Calculated properties

r2SCAN gives neutral Cuᵢ in Se2 Te1 Zn3 (P3m1) (24 atoms/cell) a maximum atomic displacement in the host lattice of 0.329 Å.
HSE06 gives a neutral O interstitial in Na2LiCoH6 (P-3m1) (60-atom cell) a maximum atomic displacement in the host lattice of 1.247 Å.
r2SCAN predicts that a neutral Mg interstitial in Mg5Al9 (R-3m) (56-atom cell) has a maximum atomic displacement in the host lattice of 1.272 Å.
r2SCAN predicts that neutral Geᵢ in Ge1 O8 Sn3 (Cm) (36 atoms/cell) (remark: doubtful: a label or description may not fit the structure that was computed) has a maximum atomic displacement in the host lattice of 3.598 Å.
r2SCAN+rVV10 gives neutral Sᵢ in Pb4 S5 Sn1 (C2/m) (30 atoms/cell) a maximum atomic displacement in the host lattice of 1.076 Å.
r2SCAN gives a neutral Ag-on-Zn antisite (site 2 of 3) in Ba2MgAg3Zn4 (P-4m2) (30-atom cell) (remark: doubtful: the cells may differ in a second way, such as a distortion that only some of them made, so their differences needn't come from the stated change) a maximum atomic displacement in the host lattice of 0.313 Å.
r2SCAN predicts that neutral Hᵢ in Au2 Ca3 Ga7 (C2/m) (36 atoms/cell) has a maximum atomic displacement in the host lattice of 0.138 Å.
r2SCAN gives neutral Cuᵢ in In3 Mg2 S8 V1 (R3̄m) (28 atoms/cell) a maximum atomic displacement in the host lattice of 0.397 Å.
r2SCAN+D3(BJ) predicts that neutral Fᵢ in Hf3 S5 Te1 (P31m) (27 atoms/cell) has a maximum atomic displacement in the host lattice of 0.601 Å.
r2SCAN predicts that a neutral N interstitial in NbPt12Zn3 (P4/mmm) (32-atom cell) has a maximum atomic displacement in the host lattice of 0.188 Å.
HSE06 gives neutral Znᵢ in F5 La1 Zn1 (C2/c) (28 atoms/cell) a maximum atomic displacement in the host lattice of 1.450 Å.
r2SCAN predicts that a neutral Au-on-Pd antisite in Pd4AuIn3 (P4/mmm) (32-atom cell) has a maximum atomic displacement in the host lattice of 0.118 Å.
r2SCAN predicts that neutral Baᵢ in Ba4 Ni1 O8 Sb1 (Cmmm) (28 atoms/cell) has a maximum atomic displacement in the host lattice of 0.648 Å.
r2SCAN gives a neutral Pd interstitial in PdNiCuIn2 (P3m1) (30-atom cell) a maximum atomic displacement in the host lattice of 0.310 Å.
r2SCAN predicts that a neutral O interstitial in ScMnRh6 (Pmmm) (32-atom cell) has a maximum atomic displacement in the host lattice of 0.130 Å.
r2SCAN+rVV10 predicts that neutral Oᵢ in Pt1 Se8 Sn2 Ti1 (P3m1) (36 atoms/cell) has a maximum atomic displacement in the host lattice of 0.575 Å.